Computed values

| Formula | Symmetry | Method | Result | expt. |
|---|---|---|---|---|
| V₂B | I4/mcm | r2SCAN | elongation ratio of the Wulff shape 1; flatness of the minimum-surface-energy crystal shape 1.09; fractional area of the dominant set of symmetry-equivalent faces on the Wulff polyhedron 42 %; weighted surface energy of the Wulff shape 3.49 J/m^2; formation energy of a 5-nanometer particle -0.329 eV atom⁻¹; sphericity of the Wulff shape 0.98 | - |
| Hg5Tl7 | C2/m | r2SCAN+rVV10 | elongation ratio of the Wulff shape 1.02; flatness of the minimum-surface-energy crystal shape 1.04; fractional area of the dominant set of symmetry-equivalent faces on the Wulff polyhedron 29 %; weighted surface energy of the Wulff shape 0.469 J/m^2; formation energy of a 5-nanometer particle 0.089 eV atom⁻¹ | - |
| Mo₆Fe₇ μ phase | - | r2SCAN | elongation ratio of the Wulff shape 1.05; flatness of the minimum-surface-energy crystal shape 1; fractional area of the dominant set of symmetry-equivalent faces on the Wulff polyhedron 22 %; weighted surface energy of the Wulff shape 2.776 J/m^2; formation energy of a 5-nanometer particle 0.412 eV atom⁻¹; sphericity of the Wulff shape 0.98 | - |
| KSrBi₂O₆ | I-42m | r2SCAN | elongation ratio of the Wulff shape 1.11; flatness of the minimum-surface-energy crystal shape 1 | - |
| Ca9Sn3O2 | P-3m1 | r2SCAN+rVV10 | elongation ratio of the Wulff shape 1; flatness of the minimum-surface-energy crystal shape 1; fractional area of the dominant set of symmetry-equivalent faces on the Wulff polyhedron 36 %; weighted surface energy of the Wulff shape 0.953 J/m^2; formation energy of a 5-nanometer particle -1.284 eV atom⁻¹; sphericity of the Wulff shape 0.95 | - |
| Zr5N6 | C2/m | r2SCAN | elongation ratio of the Wulff shape 1.02; flatness of the minimum-surface-energy crystal shape 1.01; fractional area of the dominant set of symmetry-equivalent faces on the Wulff polyhedron 65 %; weighted surface energy of the Wulff shape 1.32 J/m^2; formation energy of a 5-nanometer particle -1.680 eV atom⁻¹; sphericity of the Wulff shape 0.82 | - |
| body-centered cubic Nb | - | r2SCAN | elongation ratio of the Wulff shape 1; flatness of the minimum-surface-energy crystal shape 1; fractional area of the dominant set of symmetry-equivalent faces on the Wulff polyhedron 54.4 %; weighted surface energy of the Wulff shape 2.30 J/m^2; formation energy of a 5-nanometer particle 0.322 eV atom⁻¹; sphericity of the Wulff shape 0.96 | mean surface energy = 2.21 J/m² (at melting point, in vacuum, zero creep) |
| LaGeBi | Cmcm | r2SCAN+rVV10 | elongation ratio of the Wulff shape 1.04; flatness of the minimum-surface-energy crystal shape 1.13; fractional area of the dominant set of symmetry-equivalent faces on the Wulff polyhedron 20 %; weighted surface energy of the Wulff shape 0.873 J/m^2; formation energy of a 5-nanometer particle -0.650 eV atom⁻¹; sphericity of the Wulff shape 0.96 | - |
| Y₅Se₆ | C2/m | r2SCAN | elongation ratio of the Wulff shape 1; flatness of the minimum-surface-energy crystal shape 1.01; fractional area of the dominant set of symmetry-equivalent faces on the Wulff polyhedron 66 %; weighted surface energy of the Wulff shape 0.544 J/m^2; formation energy of a 5-nanometer particle -2.015 eV atom⁻¹; sphericity of the Wulff shape 0.81 | - |
| TiNb₃Sn₂C₂ | P3m1 | r2SCAN | elongation ratio of the Wulff shape 1.1; flatness of the minimum-surface-energy crystal shape 1; weighted surface energy of the Wulff shape 1.78 J/m^2; formation energy of a 5-nanometer particle -0.344 eV atom⁻¹; sphericity of the Wulff shape 0.95 | - |
| HfTa₃C₂ | P-3m1 | r2SCAN | elongation ratio of the Wulff shape 1; flatness of the minimum-surface-energy crystal shape 1.03; fractional area of the dominant set of symmetry-equivalent faces on the Wulff polyhedron 72 %; weighted surface energy of the Wulff shape 2.60 J/m^2; formation energy of a 5-nanometer particle -0.374 eV atom⁻¹; sphericity of the Wulff shape 0.88 | - |
| FeRh3O8 | Immm | r2SCAN | elongation ratio of the Wulff shape 1.14; flatness of the minimum-surface-energy crystal shape 1.12; fractional area of the dominant set of symmetry-equivalent faces on the Wulff polyhedron 40 %; weighted surface energy of the Wulff shape 1.37 J/m^2; formation energy of a 5-nanometer particle -0.934 eV atom⁻¹; sphericity of the Wulff shape 0.90 | - |